compound & case & functional & remark & result \\
\hline
gas-phase reaction ScEt3 + H2O → ScEt2(OH) + C2H6 & - & CCSD(T)//PBE0-D3(BJ) & not checked against measurements; the reactants first form a complex; the barrier from the reactants' complex may be much higher & one-step enthalpic barrier at 298 K, measured from the isolated reactants -78.4 kJ mol⁻¹ \\
gas-phase silylation Sc(MeCp)3 + SiH4 → Sc(MeCp)2(SiH3) + MeCpH & MeCpH: 1-methylcyclopentadiene & r2SCAN-D4//ωB97X-D3(BJ) & not checked against measurements; the saddle lies below the separated products & enthalpic barrier at 298 K from infinitely separated reactants along the singlet reaction path 68.8 kJ mol⁻¹ \\
formation of SiH$_3$ and HCl from SiH$_3$Cl and a free H atom via gas-phase abstraction & - & PW6B95-D3(BJ)//ωB97X-D3(BJ) & the same calculation in ωB97M-V missed its lab check on activation energies; a lower saddle may exist & enthalpy barrier at 298 K with respect to the free reactants on the doublet potential energy surface 67.2 kJ mol⁻¹ \\
protolytic elimination of HCl from SiH₂Cl₂ + (CH₃)₂NNH₂ to form SiH₂ClNHN(CH₃)₂ in the gas phase & - & r2SCAN-D4//ωB97X-D3(BJ) & the same calculation in ωB97M-V missed its lab check on activation energies; the saddle lies below the separated products & enthalpic barrier at 298 K from infinitely separated reactants along the singlet reaction path 21.2 kJ mol⁻¹ \\